r2SCAN+rVV10 gives a bilayer of BiTeI (Te-Bi-I from the bottom) on BiTeI (I-Bi-Te from the bottom) in AcB BcA stacking (sites lettered from the bottom, anions in capitals) (remark: not checked against measurements) an energy relative to AcB CaB stacking of 112.84 meV per unit cell and a van der Waals gap (distance between facing atomic planes) of 4.116 Å.
r2SCAN+rVV10 predicts that a bilayer of HfSSe (S-Hf-Se from the bottom) on HfSSe (Se-Hf-S from the bottom) midway between AcB CaB and AcB AbC stacking (stacking listed bottom to top, anions in uppercase) (remark: not checked against measurements) has an energy relative to AcB CaB stacking of 12.30 meV per unit cell and a van der Waals gap (distance between facing atomic planes) of 3.172 Å.
optB86b-vdW gives a bilayer of BiTeBr (Te-Bi-Br from the bottom) on BiTeBr (Br-Bi-Te from the bottom) midway between AcB CaB and AcB AbC stacking (stacking listed bottom to top, anions in uppercase) (remark: not checked against measurements; sensitive to the choice of valence shells) an energy relative to AcB CaB stacking of 26.64 meV per unit cell and a van der Waals gap (distance between facing atomic planes) of 3.283 Å.